{"formula": "CCHCHCCCO adsorbed on the Ir(211) surface", "xc": "rev-vdW-DF2", "closest C(ads)–Ir(surf) contact [Å]": 1.98, "d_max(C-C) within the adsorbate [Å]": 1.47, "longest carbon-hydrogen bond length in the adsorbate [Å]": 1.10, "length of the C–O bond in the adsorbed state [Å]": 1.19}